According to DFT (r2SCAN), anatase (TiO2) (uniaxially strained by +0.75% along [100]) has an energy relative to the unstrained structure of 0.484 meV per atom and a uniaxial stress (+ tensile, − compressive) of 1.820 GPa. At the MACE-MPA-0 (machine-learned potential) level, rocksalt YN (Fm-3m) (applied [001]–[110] shear of +3.6%) shows an energy relative to the unstrained structure of 7.629 meV per atom and a tangential stress of 4.564 GPa. At the vdW-DF3-opt2 level, B4PAsSb2 (Amm2) (under biaxial strain of +1.5% in the (010) plane) shows an energy relative to the unstrained structure of 6.293 meV per atom and a mean in-plane normal stress in the tension-positive convention of 4.328 GPa. At the DFT (r2SCAN) level, CuSn2GaO4 (C2/m) (uniaxially strained by +2% along [001]) shows an energy relative to the unstrained structure of 2.887 meV per atom and a uniaxial stress (+ tensile, − compressive) of 3.254 GPa. At the r2SCAN+rVV10 level, Ag4TiTe4 (I-42m) ((110)-plane biaxial strain: -4.5%, cell clamped out of plane) shows an energy relative to the unstrained structure of 43.45 meV per atom and a mean in-plane normal stress in the tension-positive convention of -6.051 GPa. At the PET-MAD-S 1.6+D3(BJ) (machine-learned potential) level, SeS (P1) (under biaxial strain of +3% in the (010) plane) (remark: doubtful: it relaxed to a cell whose proportions differ from the given one's by over 8%) shows an energy relative to the unstrained structure of 6.917 meV per atom and a mean in-plane normal stress in the tension-positive convention of 1.360 GPa. According to DFT (r2SCAN), TaAsO5 (P4/nmm) (uniaxially strained by -1.2% along [110]) has an energy relative to the unstrained structure of 0.917 meV per atom and a uniaxial stress (+ tensile, − compressive) of -1.907 GPa. At the DFT-LDA level, Ca2HgF6 (Immm) (under biaxial strain of +1.2% in the (001) plane) shows an energy relative to the unstrained structure of 1.725 meV per atom and a mean in-plane normal stress in the tension-positive convention of 1.748 GPa. According to PET-OMat-S (machine-learned potential), K2Li2SeTe (P4mm) (+1.2% uniaxial strain along [110]) has an energy relative to the unstrained structure of 0.454 meV per atom and a uniaxial stress (+ tensile, − compressive) of 0.437 GPa. At the DFT (PBEsol) level, 10H-ZnS ((11-20)-plane biaxial strain: +1.5%, cell clamped out of plane) shows an energy relative to the unstrained structure of 4.800 meV per atom and a mean in-plane normal stress in the tension-positive convention of 2.590 GPa. At the PET-OMat-S (machine-learned potential) level, RhAg4 (I4/m) (-1.2% uniaxial strain along [001]) shows an energy relative to the unstrained structure of 0.425 meV per atom and a uniaxial stress (+ tensile, − compressive) of -0.644 GPa. According to DFT (PBEsol), CdHg3Te4 (I-42m) (applied [001]–[110] shear of +4.5%) has an energy relative to the unstrained structure of 4.405 meV per atom and a tangential stress of 0.929 GPa. According to PET-MAD-S 1.6 (machine-learned potential), PdTl2F6 (Fm-3m) ([110] axis strained by -2.25%, remaining dimensions unchanged) has an energy relative to the unstrained structure of 1.038 meV per atom and a uniaxial stress (+ tensile, − compressive) of -0.865 GPa. According to DFT-LDA, CaZnOS (P63mc) (-0.75% uniaxial strain along [11-20]) has an energy relative to the unstrained structure of 0.316 meV per atom and a uniaxial stress (+ tensile, − compressive) of -0.829 GPa. At the PET-OMat-S (machine-learned potential) level, NbRuSi (P-6m2) ((10-10)-plane biaxial strain: +3%, cell clamped out of plane) shows an energy relative to the unstrained structure of 34.90 meV per atom and a mean in-plane normal stress in the tension-positive convention of 11.51 GPa. According to DFT-LDA, Al5P2As3 (I-4m2) (under biaxial strain of -2% in the (110) plane) has an energy relative to the unstrained structure of 6.803 meV per atom and a mean in-plane normal stress in the tension-positive convention of -2.609 GPa.